Crystal; Space group; experimental value; Theory; Remark; Calculated VBM–CBM gap [eV]
alpha-Mg3Bi2; P-3m1; Mg3Bi2 (amorphous): optical gap = 0.26 eV (film, 85 K, as deposited, unannealed, optical absorption); hybrid DFT (HSE06); without spin-orbit coupling; 0.22
Fe1 Ga1 N2; I4̄2d; -; hybrid DFT (HSE06); -; 3.14
wurtzite BAs; P6₃mc; BAs (zincblende, F-43m): band gap = 1.82 eV; hybrid DFT (HSE06); -; 1.76
B4 Ba1 Ir2 Os2 Sr1; P4̄m2; -; DFT (r2SCAN); -; 0.00
Hf5 N8 Sc2; Immm; -; DFT (r2SCAN); -; 0.00
ordered Cd₀.₅Zn₀.₅Sb; P2₁2₁2₁; -; hybrid DFT (HSE06); -; 0.51
Au2 S1; Pn3̄m; -; hybrid DFT (HSE06); -; 2.89
Be3 S5 Si1; C222₁; -; hybrid DFT (HSE06); -; 3.79